Computed values

| Crystal | Space group | Case | Method | Area fraction of {102} facets in the Wulff shape [%] |
|---|---|---|---|---|
| InVTi₂ | P4/mmm | face: (1 0 2) | r²SCAN+rVV10 | 6 |